According to r2SCAN, a (10-10)-oriented surface of Al6Cu3Sr2 [P-62m] (film 13.4 angstroms in thickness) has a density of states within about 0.2 eV of the Fermi level of 0.337 states/eV per atom. According to HSE06+D3(BJ), PS2Ti2 [R-3m] has a density of states within about 0.2 eV of the Fermi level of 0.385 states/eV per atom. According to BLYP, Ca2Zn3 [Immm] has a density of states within about 0.2 eV of the Fermi level of 0.599 states/eV per atom. According to LDA, a (100)-oriented surface of CuP2Pd7 [I4/mmm] (film 5.8 angstroms in thickness) (remark: doubtful) has a density of states within about 0.2 eV of the Fermi level of 0.398 states/eV per atom. According to PBEsol, the (0001) surface of V3Ru2Fe2 [R-3m] (11.8 Å film) (remark: doubtful) has a density of states within about 0.2 eV of the Fermi level of 1.063 states/eV per atom, a spin polarisation near the Fermi level of -18.17 % and a largest spin moment on one atom of 1.954 μB. At the r2SCAN level, BaInRh2 [R-3m] shows a density of states within about 0.2 eV of the Fermi level of 0.727 states/eV per atom and a mean Fermi velocity of 3.763 10⁵ m/s. At the LDA level, the (111) surface of PtCu3 [Pm-3m] (4.2 Å film) (remark: doubtful) shows a density of states within about 0.2 eV of the Fermi level of 0.462 states/eV per atom. At the PBEsol level, the (100) surface of LaCuRhGe2 [I-4m2] (8.4 Å film) shows a density of states within about 0.2 eV of the Fermi level of 0.640 states/eV per atom. According to HSE12, a (10-10)-oriented surface of Ca3Ga3GePd2 [P-62m] (film 6.3 angstroms in thickness) has a density of states within about 0.2 eV of the Fermi level of 0.293 states/eV per atom. At the HSEsol level, a (110)-oriented surface of CoSn4 [Ccce] (film 5.4 angstroms in thickness) shows a density of states within about 0.2 eV of the Fermi level of 0.431 states/eV per atom. At the optB88-vdW level, Ni3In [P63/mmc] shows a density of states within about 0.2 eV of the Fermi level of 1.133 states/eV per atom, a spin polarisation near the Fermi level of -36.50 % and a largest spin moment on one atom of 0.159 μB. According to PBEsol, a (110)-oriented surface of Au4HfV [P4/mmm] (film 9.8 angstroms in thickness) has a density of states within about 0.2 eV of the Fermi level of 0.684 states/eV per atom, a spin polarisation near the Fermi level of 28.43 % and a largest spin moment on one atom of 1.868 μB. According to r2SCAN+SOC, a (100)-oriented surface of BiMg8 [I4/mmm] (film 19.4 angstroms in thickness) (remark: doubtful) has a density of states within about 0.2 eV of the Fermi level of 0.377 states/eV per atom. At the r2SCAN+SOC level, the (100) surface of HfB [Cmcm] (10.5 Å film) shows a density of states within about 0.2 eV of the Fermi level of 0.407 states/eV per atom. At the TM level, Hf2IrSi2 [Immm] shows a density of states within about 0.2 eV of the Fermi level of 0.527 states/eV per atom. According to r2SCAN, a (100)-oriented surface of As2Ni7Ta [I4/mmm] (film 3.7 angstroms in thickness) has a density of states within about 0.2 eV of the Fermi level of 0.610 states/eV per atom. According to vdW-DF3-opt1, IrScTi [P-62m] has a density of states within about 0.2 eV of the Fermi level of 1.214 states/eV per atom. According to PBEsol, a (110)-oriented surface of Ca4Mg [P-42_1c] (film 9.9 angstroms in thickness) (remark: doubtful) has a density of states within about 0.2 eV of the Fermi level of 1.101 states/eV per atom. At the r2SCAN level, a (101)-oriented film of PdTi2 (roughly 12 Å in thickness, outermost Ti sites occupied by Bi) shows a density of states within about 0.2 eV of the Fermi level of 0.725 states/eV per atom. According to r2SCAN, a (010)-oriented surface of Co5GeMn6 [Cmmm] (film 6.0 angstroms in thickness) has a density of states within about 0.2 eV of the Fermi level of 0.621 states/eV per atom, a spin polarisation near the Fermi level of -38.22 % and a largest spin moment on one atom of 3.801 μB. According to HISS, a (11-20)-oriented surface of Pd3Sc2Sn2 [R3m] (film 4.5 angstroms in thickness) has a density of states within about 0.2 eV of the Fermi level of 0.355 states/eV per atom. According to HISS, a (10-10)-oriented surface of Pd2Y3Zn [P-3m1] (film 8.5 angstroms in thickness) has a density of states within about 0.2 eV of the Fermi level of 0.489 states/eV per atom. According to r2SCAN, a (110)-oriented surface of CoNb2Rh [P4/mmm] (film 7.9 angstroms in thickness) has a density of states within about 0.2 eV of the Fermi level of 1.008 states/eV per atom. At the PBEsol level, a (10-10)-oriented surface of AlCu5 [P-62m] (film 11.5 angstroms in thickness) shows a density of states within about 0.2 eV of the Fermi level of 0.379 states/eV per atom.